| Crystal | Case | Functional | Remark | Fermi level, counted upwards from the conduction band minimum, at which the ion takes two electrons and parts into a neutral O vacancy and a distant ion (charge +1) [eV] |
|---|---|---|---|---|
| F occupying the oxygen site in a-InGaZnO<sub>4</sub> | local environment of the original O: three Zn–O bonds (1.92, 1.95, 2.22 Å), one In–O bond (2.09 Å) | HISS | a learned potential made the glass; not checked against measurements; one site in one model | 0.14 |
| substitutional fluorine impurity (F_O) in amorphous In-Ga-Zn-O of composition In:Ga:Zn = 2:3:1 | on the oxygen site formerly bound to gallium at 1.86 Å, zinc at 2.05 Å and indium at 2.10 and 2.30 Å | DD-PBE0 | a learned potential made the glass; not checked against measurements; one site in one model | 0.12 |